Within MACE-MPA-0 (machine-learned potential), a neutral missing Sn atom in HgSnSe (Cmme) (24-atom supercell, referenced to the pure elements) (remark: doubtful: it includes the strain energy of another functional's geometry) is found to have a formation energy of 0.7 eV.
Within r2SCAN-L, a neutral B vacancy in In3BN4 (P-43m) (64-atom cell, from the pure elements) (remark: doubtful: it includes the strain energy of another functional's geometry) is found to have a formation energy of 5.9 eV.
A neutral missing Ge atom (site 1 of 2) in HfGe2SiO8 (Pm) (48-atom supercell, referenced to the pure elements) was studied in r²SCAN, where its formation energy equals 12.1 eV.
A neutral O interstitial in CuAl5 (P-3m1) (24-atom cell, Cu-rich) was studied in DFT-LDA (remark: doubtful: it includes the strain energy of another functional's geometry), where its formation energy equals -4.3 eV.
Within HSE, neutral antisite Pd on the As sublattice in Pd4Cu3As (I4/mmm) (32-atom supercell, referenced to the pure elements) (remark: doubtful: it includes the strain energy of another functional's geometry) is found to have a formation energy of 0.5 eV.
Within r2SCAN-L, a neutral Se vacancy (site 4 of 5) in Pb2Sn4Se5Te (P3m1) (36-atom cell, from the pure elements) (remark: doubtful: it includes the strain energy of another functional's geometry) is found to have a formation energy of 2.2 eV.
A neutral Ir vacancy in MgFeIr2 (P4/mmm) (32-atom cell, from the pure elements) was studied in GGA-PBEsol, where its formation energy equals 2.0 eV.
A neutral missing Pd atom (4-fold site) in La2Pd3ZnGe4 (P-4m2) (30-atom supercell, referenced to the pure elements) was studied in BEEF-vdW (remark: doubtful: it includes the strain energy of another functional's geometry), where its formation energy equals 1.8 eV.
Within PBEsol+D3, a neutral S interstitial in Hg3ZnS4 (P-43m) (32-atom cell, from the pure elements) (remark: doubtful: it includes the strain energy of another functional's geometry) is found to have a formation energy of 0.9 eV.
A neutral Te-on-S antisite (site 3 of 3) in a sheet of Hf2S3Te (36-atom cell, from the pure elements) was studied in BEEF-vdW (remark: doubtful: it includes the strain energy of another functional's geometry), where its formation energy equals 1.4 eV.
Within MACE-MPA-0 (machine-learned potential), a neutral missing Sb atom (site 6 of 6) in In6AlPSb6 (P1) (28-atom supercell, referenced to the pure elements) is found to have a formation energy of 1.7 eV.
A neutral missing Fe atom (4-fold site) in Fe5Al3B2 (P4/mbm) (40-atom supercell, referenced to the pure elements) was studied in GGA-PBEsol, where its formation energy equals 1.9 eV.
Within r²SCAN, neutral antisite Rh on the Ga sublattice (site 3 of 3) in Sr2Rh3CuGa4 (P-4m2) (30-atom supercell, referenced to the pure elements) is found to have a formation energy of 1.4 eV.
Within r2SCAN+rVV10, a neutral Sc interstitial in Sc6NiGa2 (P-62m) (27-atom cell, from the pure elements) (remark: doubtful: a missing or small moment may come from starting with too little spin, or none) is found to have a formation energy of 1.8 eV.
Within r²SCAN, neutral antisite Au on the Rh sublattice in Mg4RhPd2Au (R-3m) (32-atom supercell, referenced to the pure elements) (remark: doubtful) is found to have a formation energy of -0.3 eV.
Neutral antisite S on the Se sublattice (site 3 of 3) in ordered InTe0.375Se0.375S0.25 (Pm) (32-atom supercell, referenced to the pure elements) was studied in HSE06+D3(BJ) (remark: doubtful: it includes the strain energy of another functional's geometry), where its formation energy equals -0.2 eV.
A neutral missing In atom in InAsO4 (indium(III) arsenate) (Cmcm) (36-atom supercell, referenced to the pure elements) was studied in PBEsol+D3 (remark: doubtful: it includes the strain energy of another functional's geometry), where its formation energy equals 9.1 eV.
A neutral Se vacancy (site 3 of 3) in Hf2TaS3Se3 (P3m1) (36-atom cell, from the pure elements) was studied in PET-OMat-S (machine-learned potential) (remark: doubtful: it includes the strain energy of another functional's geometry), where its formation energy equals 3.0 eV.
Neutral antisite Al on the Ga sublattice in YPt4GaAl2 (R-3m) (32-atom supercell, referenced to the pure elements) was studied in TM (remark: doubtful: it includes the strain energy of another functional's geometry), where its formation energy equals -0.7 eV.
A neutral H interstitial in Sc6Cu2O (P21/c) (36-atom cell, from the pure elements) was studied in N12 (remark: doubtful: it includes the strain energy of another functional's geometry), where its formation energy equals -0.5 eV.
Within HSE, a neutral Mn vacancy (12-fold site) in TiMn12 (C2/m) (26-atom cell, Ti-rich) (remark: doubtful: it includes the strain energy of another functional's geometry) is found to have a formation energy of 1.9 eV.
Neutral antisite Mo on the Te sublattice (site 4 of 7) in TiMo3STe7 (Pm) (24-atom supercell, referenced to the pure elements) was studied in DFT-LDA (remark: doubtful: it includes the strain energy of another functional's geometry), where its formation energy equals 4.2 eV.
A neutral Ga-on-Rh antisite in Sc4RhZnGa2 (R-3m) (32-atom cell, from the pure elements) was studied in HSE (remark: doubtful: it includes the strain energy of another functional's geometry), where its formation energy equals 1.0 eV.
Neutral antisite Si on the Rh sublattice (next to 6 Rh, 2 Si and 4 Ti) in Ti2Rh5Si (Pbam) (32-atom supercell, referenced to the pure elements) was studied in PET-OMAD-S (machine-learned potential), where its formation energy equals 0.4 eV.
The neutral Ga self-interstitial in NaBaGaF6 (P312) (27-atom supercell, referenced to the pure elements) was studied in SevenNet-0 (machine-learned potential), where its formation energy equals 1.7 eV.
A neutral missing Hf atom in HfZr2O (Pnna) (32-atom supercell, referenced to the pure elements) was studied in MACE-MPA-0 (machine-learned potential), where its formation energy equals 2.6 eV.
A neutral missing B atom in ScCuB (Cmcm) (30-atom supercell, referenced to the pure elements) was studied in GGA-PBEsol, where its formation energy equals 2.6 eV.
A neutral Cl-on-Cu antisite in La5Cu4P4O4Cl2 (I4/mmm) (38-atom cell, from the pure elements) was studied in vdW-DF3-opt1 (remark: doubtful: it includes the strain energy of another functional's geometry), where its formation energy equals 0.3 eV.
Within DFT-LDA, a neutral missing Te atom (site 2 of 5) in ordered PdTe1.25S0.75 (P3m1) (36-atom supercell, referenced to the pure elements) (remark: doubtful: it includes the strain energy of another functional's geometry) is found to have a formation energy of 1.4 eV.
A neutral P-on-Ga antisite (site 2 of 2) in In3Ga3Al2P8 (P-4) (32-atom cell, from the pure elements) was studied in AM05 (remark: doubtful: it includes the strain energy of another functional's geometry), where its formation energy equals 2.4 eV.
Within HSE, neutral antisite As on the Cu sublattice (4-fold site) in Ba2MgCu3As4 (P-4m2) (30-atom supercell, referenced to the pure elements) (remark: doubtful: it includes the strain energy of another functional's geometry) is found to have a formation energy of 1.9 eV.
A neutral missing Sb atom in Cs5CuSb2 (R-3m) (32-atom supercell, referenced to the pure elements) was studied in DFT-LDA (remark: doubtful: it includes the strain energy of another functional's geometry), where its formation energy equals 3.4 eV.